First-principles data

[GGA-PBEsol] bare (0001)-oriented Ru, band of the Pt-C stretch of CH3 bonded to Pt (mixed with the skeletal bend at C bonded to three C and Pt; skeletal bend at CH bonded to two C, Pt and Ru; one mode per cell) at the reacting site after the step Pt(MeCp)Me3 → C9H15Pt* + H* (Pt(MeCp)Me3 dissociates at a C-H bond of the ring's methyl), slab model with a cell area of 1.0 nm² (remark: such values missed their lab check in r2SCAN+rVV10; the product may have lower forms): wave number (harmonic) = 579 cm^-1
[PBEsol at r2SCAN's lattice] HfO2 (Pca21), Mg on Hf's site next to N on O's site, charge +2, at a 3-fold site of O, C1 symmetry, local vibrational mode: the 2nd highest of 2, an asymmetric O-N-O stretch (remark: its lab check passed, but had no case like this): wave number within the harmonic approximation = 932 cm^-1
[r2SCAN+rVV10] α-cristobalite SiO2(101) with 4.9 single silanols per nm², band of the antisymmetric deformation of CH3 bonded to C (6 modes per cell) at the reacting site after the step O-H* + Hf(OEt)4 → O-Hf(OEt)3* + EtOH, 1.6 nm² cell (remark: such values missed their lab check in r2SCAN+rVV10; the product may have lower forms): mean harmonic wavenumber weighted by IR intensity = 1473 cm^-1, harmonic frequency of the deuterated isotopologue (D replacing H) = 1059 cm^-1
[r2SCAN+rVV10] bare (111)-oriented Au, gain peak (mostly the antisymmetric deformation of CH3 bonded to Si) in the infrared difference spectrum (after less before, reacting groups only, field normal to the surface, 20 cm-1 line width) of the step SiMe3(NMe2) → SiMe3* + NMe2*, slab model with a cell area of 1.2 nm² (remark: such values missed their lab check in r2SCAN+rVV10; the real surface's full reconstruction is left out; the product may have lower forms): wave number (harmonic) = 1441 cm^-1
[HSE06 at r2SCAN's lattice] GaN, nearest-neighbor Nᵢ–P_N pair, charge -1, C1 symmetry, local vibrational mode: the 3rd highest of 3 found about its light atoms, shared by the defect's P and N, in a phonon gap (remark: its lab check passed, but had no case like this): wave number within the harmonic approximation = 377 cm^-1
[rev-vdW-DF2] hydroxylated alpha-Al₂O₃ (0001) carrying 15.3 × 10¹⁴ bridging OH/cm², band of the torsion of CH3 bonded to Si (mixed with the skeletal bend at OH bonded to two Al; skeletal bend at Al bonded to six O; 4 modes per cell) at the reacting site before the step O-SiMe3* + AlMe3 → O-AlMe2* + SiMe4 (earlier: SiMe3(NMe2) binds at O-H and loses NMe2 as HNMe2), slab model with a cell area of 1.4 nm² (remark: such values missed their lab check in r2SCAN+rVV10; less sure, as it couples to atoms that were held): mean harmonic wavenumber weighted by IR intensity = 332 cm^-1
[r2SCAN+rVV10] bare Si(100), with buckled dimers (p(2×2)), band of the antisymmetric N-C stretch of CH3 bonded to N (mixed with the bend of CH bonded to two C and Hf; rock of CH3 bonded to N; the 3rd highest in wavenumber of 3 such; one mode per cell) at the reacting site after the step HfCp(NMe2)3 → Hf(C5H5)(NMe2)2* + NMe2*, 1.2 nm² cell (remark: the product may have lower forms): wave number (harmonic) = 1031 cm^-1
[r2SCAN+rVV10] hydroxylated monoclinic ZrO₂(001) (bridging OH density 7.5 nm⁻²), band of the O-H stretch of hydrogen-bonded OH bonded to two Zr (4 modes per cell), slab model with a cell area of 1.1 nm² (remark: such values missed their lab check in r2SCAN+rVV10): mean harmonic wavenumber weighted by IR intensity = 3537 cm^-1, harmonic frequency of the deuterated isotopologue (D replacing H) = 2574 cm^-1
[r2SCAN+rVV10] bare Rh(111), band of the symmetric C-H stretch of CH3 bonded to Al (one mode per cell) at the reacting site before the step Cl* + AlMe2* → AlMe2Cl (earlier: AlMe2Cl monomer dissociates at its bond to Cl), 1.0 nm² cell (remark: such values missed their lab check in r2SCAN+rVV10): wave number (harmonic) = 3008 cm^-1, anharmonic frequency (Morse estimate) = 2879 cm^-1, harmonic frequency of the deuterated isotopologue (D replacing H) = 2158 cm^-1
[r²SCAN] InP, nearest-neighbor Sn_In–P_In pair, charge +1, Cs symmetry, local vibrational mode: the 4th highest of 11, mostly of atoms other than the defect's P, in a phonon gap (remark: its lab check passed, but had no case like this): wave number within the harmonic approximation = 283 cm^-1
[GGA-PBEsol] (0001) surface of β-Si₃N₄ bearing 6.0 NH₂ and 6.0 NH per square nanometer, band of the skeletal bend at Si bonded to C, N and two O (mixed with the skeletal bend at CH bonded to two C; the 3rd highest in wavenumber of 3 such; one mode per cell) at the reacting site after the step N-H* + SiPh(OMe)3 → N-SiPh(OMe)2* + MeOH, slab model with a cell area of 1.5 nm² (remark: such values missed their lab check in r2SCAN+rVV10; the product may have lower forms; less sure, as it couples to atoms that were held): wave number (harmonic) = 377 cm^-1
[GGA-PBEsol] 2H-WSe₂, nearest-neighbor Hᵢ–Mo_W pair, 2H polytype, at the measured lattice, charge +1, Cs symmetry, local vibrational mode: the 3rd highest of 3 found about its light atoms: wave number within the harmonic approximation = 702 cm^-1
[GGA-PBEsol] bare (110)-oriented Mo, band of the in-plane vibration of H bonded to three Mo (mixed with the up-and-down vibration of H bonded to three Mo; 2 modes per cell) at the reacting site before the step Me* + H* → CH4 (earlier: CH4 dissociates at a bond to H), slab model with a cell area of 1.1 nm² (remark: such values missed their lab check in r2SCAN+rVV10): mean harmonic wavenumber weighted by IR intensity = 867 cm^-1
[r²SCAN] A-type La₂O₃, nearest-neighbor Si_La–F_O pair, charge +2, at a 6-fold site of O, Cs symmetry, local vibrational mode: the 2nd highest of 4 (remark: its lab check passed, but had no case like this): wave number within the harmonic approximation = 863 cm^-1, harmonic vibrational frequency (70-site supercell, single k-point) = 856 cm^-1, harmonic vibrational frequency with silicon-30 substituted for the defect's silicon-28 atom = 849 cm^-1, harmonic vibrational frequency with ¹⁸O substituted for ¹⁶O at an O site 1.65 Å from the defect Si atom = 849 cm^-1
[RPBE at r2SCAN's lattice] 4H-SiC, nearest-neighbor Cᵢ–Mg_Si pair, 4H polytype, charge +1, Cs symmetry, local vibrational mode: the highest of 8, shared by the defect's Mg and C: wave number within the harmonic approximation = 1038 cm^-1
[HSE06 at r2SCAN's lattice] AlN, nearest-neighbor Hᵢ–Ti_Al pair, charge -1, Cs symmetry, local vibrational mode: the 2nd highest of 3: wave number within the harmonic approximation = 1543 cm^-1